DFT results

r²SCAN run on Ti3Co2Ni (space group P4/mmm) finished: resistivity times mean free path along worst axis = 39.2 ×10⁻¹⁶ Ω m²
r²SCAN+rVV10 run on orthorhombic tellurium hexafluoride finished: electron density of states mass = 1.1 m_e, effective density of conduction states at 300 K = 2.9e+19 per cm³, distance to the next conduction band = 0.50 eV, hole mass = 13 m_e, hole density of states mass = 13 m_e, effective density of valence states at 300 K = 1.2e+21 per cm³